Calculated properties

We ran ωB97X-D3(BJ) on gaseous [InF3]2 (name: indium trifluoride dimer) and found that its charge on each indium atom by Hirshfeld partitioning is 0.90 e, its min. signed Hirshfeld charge on one F atom is -0.32 e and its Hirshfeld charge of the most positive fluorine atom is -0.25 e.